Calculated properties

r²SCAN gives Ag3Ga4 (space group C2/m) a plasma frequency of 6.03 eV, a rms Fermi velocity of 9.23 ×10⁵ m/s, a resistivity times mean free path of 13.3 ×10⁻¹⁶ Ω m², a lowest plasma frequency of 5.65 eV, a highest plasma frequency of 6.42 eV and a resistivity times mean free path along best axis of 12.2 ×10⁻¹⁶ Ω m².
r²SCAN gives tetragonal intermetallic Ta$_8$Au (space group I4/mmm, No. 139) a plasma frequency of 4.54 eV, a rms Fermi velocity of 4.63 ×10⁵ m/s, a resistivity times mean free path of 11.6 ×10⁻¹⁶ Ω m², a lowest plasma frequency of 3.77 eV, a highest plasma frequency of 5.77 eV and a resistivity times mean free path along best axis of 7.03 ×10⁻¹⁶ Ω m².
r²SCAN gives Ta2Al3 (space group C2/m) a plasma frequency of 4.07 eV, a rms Fermi velocity of 5.15 ×10⁵ m/s, a resistivity times mean free path of 16.4 ×10⁻¹⁶ Ω m², a lowest plasma frequency of 3.06 eV, a highest plasma frequency of 4.57 eV and a resistivity times mean free path along best axis of 13.4 ×10⁻¹⁶ Ω m².
r²SCAN gives orthorhombic TaWSi (tantalum tungsten silicide) (space group Pnma, No. 62) a plasma frequency of 4.14 eV, a rms Fermi velocity of 4.31 ×10⁵ m/s, a resistivity times mean free path of 13.4 ×10⁻¹⁶ Ω m², a lowest plasma frequency of 3.58 eV, a highest plasma frequency of 4.95 eV and a resistivity times mean free path along best axis of 9.96 ×10⁻¹⁶ Ω m².